DFT results

Co2SiO4 in Pnma by PBE+U (remark: in its own antiferromagnetic order) => magnetic moment 0.00 μB/atom
orthorhombic La₄Ni₃O₁₀ in Cmce by rev-vdW-DF2 (remark: in its own antiferromagnetic order) => magnetic moment 0.00 μB/atom
β-BMn by vdW-DF-cx => magnetic moment 0.91 μB/atom [experimental value: saturation moment per atom = 0.96 μB]